{"compound": "ordered InTe0.5Se0.5", "space_group": "P63mc, hexagonal", "system": "atomically thin sheet, 1L nanosheet", "method": "SevenNet-l3i5+D3(BJ) (machine-learned potential)", "energy of formation [eV per atom]": -0.31}